At the r2SCAN+rVV10 level, monoclinic Bi<sub>3</sub>SbS<sub>6</sub>(001) surface (space group P2<sub>1</sub>/m, monoclinic) shows a surface energy per unit area of 0.32 J/m².
According to r2SCAN+rVV10, tetragonal ordered Rb<sub>0.5</sub>K<sub>0.5</sub>Ti<sub>2</sub>W<sub>5</sub>Bi (space group P4mm, tetragonal) has a calculated electronic band gap of 0.00 eV.
At the DFT-r2SCAN level, KSr3Ir2Ta2O12 (space group Pn-3) shows a heat of formation of -2.54 eV atom⁻¹.
At the r2SCAN+rVV10 level, monoclinic TiVSe<sub>4</sub> (space group P2/m, monoclinic) shows a heat of formation of -1.07 eV atom⁻¹.
At the DFT-r2SCAN level, tetragonal Ba<sub>3</sub>SrSn<sub>2</sub>RuO<sub>10</sub>(001) surface (space group P4/nmm, tetragonal) shows a WF of 1.98 eV.
According to DFT-HSE06, monoclinic Hf<sub>3</sub>NiPdPtAlSnSb (space group Cm, monoclinic) has a calculated electronic band gap of 0.75 eV.
At the DFT-r2SCAN level, orthorhombic Hf<sub>4</sub>B<sub>2</sub>AsTe (space group Pmma, orthorhombic) shows a ρ of 10.95 g/cm³, an energy above the lowest-energy combination of other phases of 64 meV/atom, an E<sub>coh</sub> per atom of 6.26 eV atom⁻¹ and a DOS(E<sub>F</sub>) of 0.37 per eV per atom.
At the DFT-r2SCAN level, BaW28Al6Ge2B32 (space group Cmmm) shows a heat of formation of -0.32 eV atom⁻¹.